Computed values

We ran HSE on Al3BN2P2 (P-4m2, No. 115) (biaxially strained by +0.8% in the (001) plane) and found that its computed electronic band gap is 1.23 eV.

We ran HISS on VSnO2 (R-3m, No. 166) and found that its computed electronic band gap is 0.00 eV.

We ran HSE on CsClF2 (Pnnm) and found that its computed electronic band gap is 5.74 eV.

When In4GaSb5 (Imm2, No. 44) (biaxially strained by -2.4% in the (001) plane) is calculated with TPSSh, the computed electronic band gap is 0.20 eV. Measurements on unstrained Ga0.2In0.8Sb (alloy, F-43m) find a band gap of 0.23 eV (polycrystal, 300 K, electrical and optical).

We ran vdW-DF3-opt2 on Ti4WRu3 (P4/mmm, No. 123) and found that its computed electronic band gap is 0.00 eV.

When SrMg2SbBi (P3m1, No. 156) (in the BaMg2SbBi lattice) is calculated with GLLB-SC, the computed electronic band gap is 1.72 eV.

We ran HSE on MoCuNi2 (Pmm2, No. 25) and found that its computed electronic band gap is 0.00 eV.

We ran HSE on MgLaAg2Cu2 (P-3m1, No. 164) and found that its computed electronic band gap is 0.00 eV.

We ran HISS on CdGaAsS (R3m, No. 160) and found that its computed electronic band gap is 1.88 eV.

When Ti3Sn (Pm-3m) is calculated with HISS, the computed electronic band gap is 0.00 eV.

We ran GGA-PBEsol on Ru2PtPd (P4/mmm, No. 123) (in the Fe2PtPd lattice) and found that its computed electronic band gap is 0.00 eV.

We ran evGW@r2SCAN on CsK2Br3 (Immm, No. 71) and found that its computed electronic band gap is 7.83 eV.